Calculated properties

[rev-vdW-DF2//r2SCAN+rVV10] clean Mo(110) surface, reaction MoCp2H2 → MoH(C5H5)2* + H* (MoCp2H2 = bis(cyclopentadienyl)dihydridomolybdenum) at a full inhibitor layer of aniline (bound by aniline → C6H6N* + ½ H2; 2.6 per nm²), less one molecule per cell,, A = 1.54 nm² per cell (remark: not checked against measurements): transition-state energy (relative to the separated reactants) = -1.62 eV, activation barrier (from the adsorbed state) = 0.31 eV, shift of the transition-state energy by the inhibitor (inhibited less uninhibited surface, each at its best site) = 1.29 eV, reaction energy (from the separated reactants to the adsorbed products) = -2.19 eV
[rev-vdW-DF2//r2SCAN+rVV10] amorphous TiO2 with 4.1 OH per nm², reaction O-H* + Hf(NMe2)4 → O-Hf(NMe2)3* + HNMe2 (Hf(NMe2)4 = tetrakis(dimethylamido)hafnium) at a full inhibitor layer of trimethoxy(propyl)silane (bound by Si(nPr)(OMe)3 + H* → SiC5H13O2* + CH4O; 2.0 per nm²), less one molecule per cell,, 1.46 nm² cell (remark: not checked against measurements; from a constrained structure, not a true saddle; one patch of a glass that a learned potential made): transition-state energy (relative to the separated reactants) = -0.70 eV, activation barrier (from the adsorbed state) = 0.17 eV, shift of the transition-state energy by the inhibitor (inhibited less uninhibited surface, each at its best site) = 1.07 eV
[HSE06-D3(BJ)//r2SCAN+rVV10] OH-terminated amorphous Al₂O₃ (7.2 OH nm⁻²), reaction O-H* + MoCl5 → O-MoCl4* + HCl at a full inhibitor layer of butyl(dimethylamino)dimethylsilane (bound by SiMe2(nBu)(NMe2) + H* → SiC6H15* + C2H7N; 2.7 per nm²), less one molecule per cell,, A = 1.11 nm² per cell (remark: not checked against measurements; an unconfirmed saddle; one patch of a glass that a learned potential made; the reference layer relaxed to a lower form; the slab has a lower form): transition-state energy (relative to the separated reactants) = -0.21 eV, activation barrier (from the adsorbed state) = 1.11 eV, shift of the transition-state energy by the inhibitor (inhibited less uninhibited surface, each at its best site) = 1.24 eV
[optB88-vdW//r2SCAN+rVV10] OH-terminated amorphous SiO₂ (4.1 OH nm⁻²), reaction O-H* + Mo(NtBu)2(NMe2)2 → O-Mo(NtBu)2(NMe2)* + HNMe2 (Mo(NtBu)2(NMe2)2 = bis(tert-butylimido)bis(dimethylamido)molybdenum) at a full inhibitor layer of acetic acid (bound by AcOH + OH* → C2H3O2* + H2O; 3.4 per nm²), A = 1.45 nm² per cell (remark: not checked against measurements; an unconfirmed saddle; one patch of a glass that a learned potential made; the slab has a lower form): transition-state energy (relative to the separated reactants) = -0.48 eV, activation barrier (from the adsorbed state) = 0.70 eV
[r2SCAN+rVV10] TiN(111), with a full layer of O in the places of the next N, and H on one O in three, carrying the product of O-H* + RuO4 → O* and (RuO4·H)*, reaction RuO3(OH)* + H2 → (RuO3(OH)·H2)* (with its H-H bond parted), 0.93 nm² cell (remark: not checked against measurements; other bonds change too; the path was followed in a higher electronic state; the reference surface relaxed to a lower form): transition-state energy (relative to the separated reactants) = 0.57 eV
[PBE0-D3(BJ) on r2SCAN+rVV10 geometries] a-ZrO₂, reaction Zr-O + NH3 → Zr-NH2 + H-O of one molecule with one Zr-O bond, lowest among the bonds of this kind examined (remark: barely checked against measurements; a learned potential made the glass; probably about 0.2 eV too low, to judge by coupled cluster on molecules; the search is unsure in glasses with a metal; the molecule may have easier ways to react; the attacked bond doesn't fully break): transition-state energy (relative to the free gas and the empty glass) = 0.13 eV
[optB88-vdW//r2SCAN+rVV10] clean Cu(111) surface, reaction HfCl4 → HfCl3* + Cl* at a full inhibitor layer of 2,2,6,6-tetramethyl-3,5-heptanedione (enol) (bound by Hthd → C11H19O2* + ½ H2; 1.3 per nm²), A = 1.48 nm² per cell (remark: not checked against measurements; an unconfirmed saddle; includes a rearrangement of the surface; the inhibitors move aside, over an unknown barrier): transition-state energy (relative to the separated reactants) = -2.37 eV, shift of the transition-state energy by the inhibitor (inhibited less uninhibited surface, each at its best site) = -1.66 eV
[ωB97M-V//r2SCAN+rVV10] amorphous HfO2 with 6.7 OH per nm², reaction Hf(NMe2)4 → HfC8H24N4(H)* (in which the surface's O-H bond parts, with what it took from the surface in brackets; Hf(NMe2)4 = tetrakis(dimethylamido)hafnium) at a full inhibitor layer of trichloro(propyl)silane (bound by Si(nPr)Cl3 + H* → SiC3H7Cl2* + HCl; 2.5 per nm²), 1.19 nm² cell (remark: not checked against measurements; one patch of a glass that a learned potential made): transition-state energy (relative to the separated reactants) = -0.44 eV, activation barrier (from the adsorbed state) = 0.62 eV, shift of the transition-state energy by the inhibitor (inhibited less uninhibited surface, each at its best site) = 2.20 eV, reaction energy (from the separated reactants to the adsorbed products) = -0.77 eV
[optB88-vdW//r2SCAN+rVV10] amorphous Si3N4 with 4.3 NH2 and 4.3 NH per nm², reaction [C2H4S2]H* + HfCl4 → [C2H4S2]HfCl3* + HCl at a full inhibitor layer of 1,2-ethanedithiol (bound by ethanedithiol + NH2* → C2H5S2* + NH3; 3.4 per nm²), 1.16 nm² cell (remark: not checked against measurements; its edge-sharing tetrahedra may be unusually reactive; one patch of a glass that a learned potential made; the reference layer relaxed to a lower form; the slab has a lower form): transition-state energy (relative to the separated reactants) = -0.20 eV, activation barrier (from the adsorbed state) = 1.06 eV, reaction energy (from the separated reactants to the adsorbed products) = -0.24 eV, reaction energy (from the separated reactants to the separated products) = -0.01 eV
[optB88-vdW//r2SCAN+rVV10] clean W(110) surface, reaction HfCp(NMe2)3 → Hf(C5H5)(NMe2)2* + NMe2* (HfCp(NMe2)3 = (cyclopentadienyl)tris(dimethylamido)hafnium) at a full inhibitor layer of isopropanol (bound by iPrOH → C3H7O* + ½ H2; 4.0 per nm²), less one molecule per cell,, A = 1.48 nm² per cell (remark: not checked against measurements; an unconfirmed saddle; the inhibitors move aside, over an unknown barrier): transition-state energy (relative to the separated reactants) = 1.77 eV, activation barrier (from the adsorbed state) = 2.70 eV, shift of the transition-state energy by the inhibitor (inhibited less uninhibited surface, each at its best site) = 4.00 eV
[rev-vdW-DF2//r2SCAN+rVV10] clean Ru(0001) surface, reaction Ru(tmm)(CO)3 → Ru(tmm)(CO)2* + CO* (Ru(tmm)(CO)3 = tricarbonyl(trimethylenemethane)ruthenium) at a full inhibitor layer of 3-hexyne (bound by hexyne → C6H9* + ½ H2; 3.2 per nm²), A = 1.57 nm² per cell (remark: not checked against measurements): transition-state energy (relative to the separated reactants) = 1.70 eV, activation barrier (from the adsorbed state) = 2.04 eV, shift of the transition-state energy by the inhibitor (inhibited less uninhibited surface, each at its best site) = 5.03 eV, reaction energy (from the separated reactants to the adsorbed products) = -0.15 eV
[r2SCAN+rVV10] bare Co(0001), reaction Hf(NMe2)4 → Hf(NMe2)3* + NMe2* (Hf(NMe2)4 = tetrakis(dimethylamido)hafnium) at a full inhibitor layer of 3-hexyne (bound by hexyne → C6H9* + ½ H2; 3.4 per nm²), less one molecule per cell,, 1.47 nm² cell (remark: not checked against measurements; from a constrained structure, not a true saddle): transition-state energy (relative to the separated reactants) = 1.21 eV, activation barrier (from the adsorbed state) = 2.10 eV
[rev-vdW-DF2//r2SCAN+rVV10] a-Si₂N₂O with NH₂, OH and NH surface densities of 1.7, 3.4 and 3.4 nm⁻², reaction O-H* + HfCl4 → O-HfCl3* + HCl at a full inhibitor layer of (dimethylamino)trimethylsilane (bound by SiMe3(NMe2) + H* → SiC3H9* + C2H7N; 2.5 per nm²), A = 1.18 nm² per cell (remark: not checked against measurements; from a constrained structure, not a true saddle; its edge-sharing tetrahedra may be unusually reactive; one patch of a glass that a learned potential made; the slab has a lower form): transition-state energy (relative to the separated reactants) = 1.87 eV, activation barrier (from the adsorbed state) = 2.14 eV, shift of the transition-state energy by the inhibitor (inhibited less uninhibited surface, each at its best site) = 2.61 eV
[r2SCAN on r2SCAN+rVV10 geometries] SiN:H (Si-rich, amorphous, H content 13 at.%, model Si₅₂N₅₆H₁₆), reaction Si-H + HF → Si-F + H2 of one molecule with one Si-H bond, attack at Si bearing 1 H and 3 N, leaving H attached to 1 Si, one 1.47 Å bond chosen as representative (remark: barely checked against measurements; the glass is a bond-switching model; probably about 0.2 eV too low, to judge by coupled cluster on molecules): transition-state energy (relative to the free gas and the empty glass) = 1.24 eV, activation barrier (from the molecule's lowest state beside the bond) = 0.90 eV
[HSE06-D3(BJ)//r2SCAN+rVV10] Cu₂O(100) slab with 5.6 bridge-bonded OH per nm² (native Cu oxide model), reaction [C4H9O3P]H* + MoCl5 → [C4H9O3P]MoCl4* + HCl at a full inhibitor layer of butylphosphonic acid (bound by BuPO3H2 + OH* → PC4H10O3* + H2O; 5.6 per nm²), A = 1.43 nm² per cell (remark: not checked against measurements; from a constrained structure, not a true saddle): transition-state energy (relative to the separated reactants) = 4.36 eV
[HSE06-D3(BJ)//r2SCAN+rVV10] a-MoO₃ with 4.1 OH/nm² (Mo native oxide model), reaction Ru(dmpd)2 → Ru(dmpd)* + dmpd* (Ru(dmpd)2 = bis(2,4-dimethylpentadienyl)ruthenium), A = 1.46 nm² per cell (remark: r2SCAN+rVV10 missed its lab check on barriers; from a constrained structure, not a true saddle; one patch of a glass that a learned potential made): transition-state energy (relative to the separated reactants) = 0.92 eV